DFT results

With r²SCAN, we obtain for the 119Sn Mössbauer resonance in SnTiSe<sub>2</sub> (P6<sub>3</sub>/mmc) a Sn isomer shift relative to CaSnO<sub>3</sub> or SnO<sub>2</sub> of 3.12 mm/s, a tin quadrupole splitting Δ of -0.96 mm/s, an EFG V<sub>zz</sub> (Sn) of 11.5 ×10²¹ V/m² and an electric field gradient asymmetry η at the tin nucleus of 0.00.
With r2SCAN+rVV10, we obtain for NaPdPaTe3 (Cmcm) an energy spacing of the two uppermost valence bands of 0.07 eV.